{"compound": "monoclinic K2Sn2S5", "space_group": "C2/c, no. 15", "measured": "band gap = 2.36 eV (monoclinic)", "method": "HSE06 hybrid DFT", "computed largest gap near EF [eV]": 2.406, "computed electronic gap between occupied and empty levels [eV]": 2.406}